Simulation summary

With HSE06+D3, we obtain for Cu2ZnSnTeSe3 (Cm, no. 8) an atomic volume of 23.6 A^3/atom. With r2SCAN+rVV10, we obtain for Al3Se4 (R-3m) an atomic volume of 21.1 A^3/atom. Calculations on Nb3W2Mo4 (I4/mmm, no. 139) with r2SCAN yield an atomic volume of 16.4 A^3/atom. Calculations on Ta5Nb4 (Fmmm, no. 69) with r2SCAN yield an atomic volume of 18.0 A^3/atom. With r2SCAN+rVV10, we obtain for BiAsTe3 (P21/m, no. 11) an atomic volume of 32.9 A^3/atom. With r2SCAN, we obtain for LaAlTeO6 (P-31c, no. 163) an atomic volume of 13.0 A^3/atom. Calculations on Nb3Mo5 (Im-3m) with r2SCAN yield an atomic volume of 16.4 A^3/atom. Calculations on ScGe3 (Cmcm, no. 63) with r2SCAN yield an atomic volume of 18.5 A^3/atom. With r2SCAN, we obtain for TiSn4O10 (P-1) an atomic volume of 11.8 A^3/atom. Calculations on Li7VAs4 (P42/nmc, no. 137) with r2SCAN yield an atomic volume of 17.8 A^3/atom. With HSE06, we obtain for Ba2MgGe2O7 (P-421m, no. 113) an atomic volume of 16.3 A^3/atom. Calculations on Hf3C2 (Fddd) with r2SCAN yield an atomic volume of 14.9 A^3/atom.